Calculated properties

BLYP gives ZnInPSe in R3m a directional harmonic mean hole mass ⟨1/mh*⟩⁻¹ of 0.103 m_e, a Hill-averaged shear modulus GH of 25.58 GPa, a VRH-averaged elastic modulus E of 64.70 GPa, an elastic constant C11 of 85.74 GPa and an elastic constant C12 of 28.87 GPa. r2SCAN+D3(BJ) predicts that triclinic C₁₀H₈Cl₂CuI₂N₂ in P-1 (uniaxial [100] strain of +1.5%) has a directional harmonic mean hole mass ⟨1/mh*⟩⁻¹ of 1.987 m_e, a maximum local spin moment of 0.594 μ_B, an E_strain of 0.137 meV atom⁻¹ and a uniaxial tensile stress (negative in compression) of 0.197 GPa.